Computed values

According to DFT (r2SCAN), substitutional P on the N site (P_N) (next to 6 Hf) in Hf2Ti2VN5 (#166) (6.67% P) (remark: doubtful: the run may have ended in a false, metastable or unconverged electronic or spin state) has a net spin moment of the cell of 0.127 μB and a largest spin moment on one atom of 0.012 μB.
According to rVV10, the (1 1 0) surface of AuAgCu2 (#47) (8.8 Å film) has a calculated band gap of 0.0 eV.
According to DFT-PBEsol, the (10-10) surface of ordered TaW4.5Mo0.5 (#164) (11.6 Å film) has a work function of 4.2 eV.
According to DFT-PBEsol, a neutral Ba vacancy (V_Ba) (18-fold site) in Ba3In3Ga2 (#194) (32-atom cell) has a density of states within about 0.4 eV of the Fermi level of 0.580 states/eV per atom.
At the r²SCAN+rVV10 level, Fe substituting for Mn in Mn2VPO7 (Cm) (1 in 8) (remark: doubtful: it includes the strain energy of another functional's geometry) shows a substitution energy of 1.7 eV.
According to r²SCAN+rVV10, Zr3FeAl3Si2 (#189) has a density of states within about 0.2 eV of the Fermi level of 0.598 states/eV per atom.
At the MEAM (force field) level, FeCo3Ni4 (#160) shows a volume of 11 Å³ per atom.
According to SG4, Ta3TiV6Cu2 (R3m) has a density of states within about 0.4 eV of the Fermi level of 1.173 states/eV per atom.